First-principles data

With DFT-r2SCAN, we obtain for Be substituting for Ga at the As core of the full 60° dislocation in cubic GaAs in F-43m (Burgers vector 1/2⟨110⟩, line along ⟨110⟩, glide plane (111), core structure: glide set, with a 5/7 ring and a single period, one defect per 16.0 Å of line) a distance from Be to its nearest atom (in the bulk, charge -1) of 2.29 Å and a Löwdin charge of Be (in the bulk, charge -1) of 1.36 e.